* trigonal AlGa₅As₄Sb₂ in P3m1, Si_Sb (next to 4 Ga), 1 in 8: rev-vdW-DF2 computed energy gap between occupied and unoccupied states 0.000 eV
* ZrTa2MoC3 in Cm: r2SCAN density of states within about 0.4 eV of the Fermi energy 0.268 states/eV per atom